Calculated properties

[LAK on r2SCAN geometries] amorphous InGaZnO4 quenched at 3 K/ps, O vacancy (charge +1; the missing O was bonded to 2 In and 1 Ga; nearest metals In at 2.0 Å, Ga at 2.0 Å, In at 2.1 Å, Ga at 3.3 Å and Zn at 3.5 Å) (remark: not checked against measurements; a learned potential made the glass; it may ionize in a larger cell; this form is never the stable one in HSE06): standard deviation of the whole ESR pattern from In, Ga and H hyperfine splittings = 365.3 mT, standard deviation of the whole ESR pattern from In, Ga and H hyperfine splittings (without the nucleus that adds most) = 82.4 mT, participation ratio of the spin (as a share of a cell of about 170 atoms) = 0.052